## CuCo9Cs5As10 (space group I-4, No. 82)
r²SCAN results
V/N: 22.3 A^3/atom

## Co2YB2 (space group Fddd, No. 70)
r²SCAN results
magnetic moment: 0.00 μB/atom

## GdCsS2 (space group P6_3/mmc, No. 194)
r2SCAN+rVV10 results
E_f: -2.14 eV/atom

## CdAgRbTe2 (001) surface (space group I-4m2, No. 119)
r2SCAN+rVV10 results
E_surf: 0.31 J/m²

## hafnium monosulfide (space group Fm-3m, No. 225)
r²SCAN results
magnetic moment: 0.00 μB/atom

## inverse spinel nickel manganite (space group P4_122, No. 91)
r2SCAN+U results
B_0: 179 GPa
experimental value: NiMn2O4 (Fd-3m): bulk modulus = 206 GPa

## MnCuTe2 (space group I-42d, No. 122)
r²SCAN results
volumetric mass density: 5.59 g/cm^3
energy relative to competing phases: 53 meV per atom
E_coh: 3.21 eV/atom
density of states at the Fermi level: 0.41 per eV per atom

## neodymium aluminum oxide (10-14) surface (space group R-3c, No. 167)
r2SCAN+rVV10 results
E_surf: 1.83 J/m²

## SnBa3Se4Cl2 (space group Cmc2_1, No. 36)
r²SCAN results
E_f: -2.00 eV/atom

## strontium dioxide (space group I4/mmm, No. 139)
PBE0 results
clamped-ion dielectric permittivity ε(∞): 2.97
frequency of the softest optical mode at the Brillouin-zone center: 95 cm⁻¹
highest zone-centre vibrational frequency including the LO shift: 978 cm⁻¹

## Al2SiCN2 (space group Cmc2_1, No. 36)
r²SCAN results
V/N: 10.4 A^3/atom

## Pd2B (space group Pbcn, No. 60), spin-orbit: if heavy
r²SCAN results
phonon-limited resistivity at room temperature along the most conductive direction (r2SCAN, with any spin-orbit correction): 10.05 μΩ-cm
resistivity anisotropy ρ_max/ρ_min (r2SCAN, with any spin-orbit correction): 2.13
phonon-limited electrical resistivity at 77 K from the Ziman formula: 2.71 μΩ-cm
(1/ρ)(dρ/dT) of the phonon-limited resistivity at room temperature in r2SCAN with any SOC correction: 0.371 % per K
r2SCAN Drude scattering time τ of electrons at room temperature, including any SOC correction: 13.3 fs
Drude plasma energy at the r2SCAN level, with any correction for the spin-orbit interaction: 5.02 eV

## GaIn4N5 (space group I-4, No. 82)
r2SCAN+rVV10 results
B_0: 153 GPa

## dysprosium orthoborate (space group R-3c, No. 167)
r²SCAN results
elastic shear modulus: 61 GPa
Young's modulus: 161 GPa

## V6Ni4Bi2Ag3NaO24 (011) surface (space group I2_12_12_1, No. 24)
r2SCAN+U results
E_surf: 0.86 J/m²

## SrIr2O4 (space group Pnma), (111) surface
r²SCAN results
E_surf: 1.38 J/m²

## Mg4As2Te (space group Fd-3m, No. 227)
HSEsol results
V/N: 25.8 A^3/atom

## V2MnK2O7 (space group P4_2/mnm, No. 136)
r2SCAN+rVV10 results
B_0: 40 GPa

## MgLa3S4 (space group R-3m, No. 166)
r2SCAN, with independent particles results
k (film, λ = 193 nm): 1.81
193 nm refractive index (RI) of the film: 2.41

## AgZn3 (space group Pnma)
r²SCAN results
B_0: 100 GPa

## Ga5InN6 (space group P31m, No. 157), temperature: 300
Boltzmann equation in PET-MAD, on a structure that the potential relaxed and DFT didn't results
isotropic average of the lattice thermal conductivity κ_l at room temperature from MLP-based BTE calculations: 83.20 W m⁻¹ K⁻¹
phonon thermal conductivity in the direction of highest conductivity at room temperature from Boltzmann transport calculations with an ML potential: 89.16 W m⁻¹ K⁻¹
smallest principal value of the MLIP-based BTE lattice thermal conductivity tensor at room temperature: 80.22 W m⁻¹ K⁻¹
max-to-min anisotropy ratio of the phonon thermal conductivity at room temperature from BTE calculations with a machine-learned force field: 1.11
κ_L,avg (300 K, isotopically pure, BTE, MLIP): 92.04 W m⁻¹ K⁻¹
MLIP-BTE average phonon linewidth normalized by frequency at room temperature: 0.25 %

## RuWB4 (20-21) surface (space group P-6m2, No. 187)
r²SCAN results
E_surf: 2.91 J/m²

## ZrScSb2 (space group P4/mmm, No. 123)
r2SCAN+rVV10 results
magnetic moment: 0.00 μB/atom

## PdMgAs (103) surface (space group I4/mmm, No. 139)
r²SCAN results
work function Φ: 4.08 eV

## Ti4CO2 (space group Cmmm, No. 65)
r²SCAN results
V/N: 10.9 A^3/atom

## KSb2O4 (space group Fd-3m, No. 227)
G0W0@r2SCAN results
Fermi-level band narrowing in r2SCAN-based single-shot GW: -7 %
occupied bandwidth from G₀W₀ on top of r²SCAN: 7.63 eV
Z(E_F) from r2SCAN-based G0W0: 0.56

## copper aluminium disulphide (space group Pmc2_1, No. 26), carriers: electrons
full matrix elements in PBEsol, on HSE06's bands results
mobility of electrons from a full-matrix-element calculation: 540 cm² V⁻¹ s⁻¹

## TaPdPt2 (space group P21/m), (001) surface
r²SCAN results
work function Φ: 4.98 eV

## Sc4GaGe3O4 (space group P-42m)
r²SCAN results
phonon-limited electrical resistivity at room temperature in the lowest-resistivity direction: 13.07 μΩ-cm

## La3InPo6 (space group Cmc21)
r²SCAN results
V/N: 40.0 A^3/atom

## Au2AgK2 (space group Cmce, No. 64)
r2SCAN+rVV10 results
volumetric mass density: 7.15 g/cm^3
energy relative to competing phases: 15 meV per atom
E_coh: 2.73 eV/atom
density of states at the Fermi level: 0.28 per eV per atom

## PdCs2I2Cl4 (101) surface (space group I4/mmm, No. 139)
r2SCAN+rVV10 results
E_surf: 0.23 J/m²